When ScInSiGeO7 (P1) is calculated with DFT-r2SCAN (remark: doubtful: it includes the strain energy of another functional's geometry), the energy of mixing from ScInGe2O7 and ScInSi2O7 in the C2 structure is 6.289 meV/atom.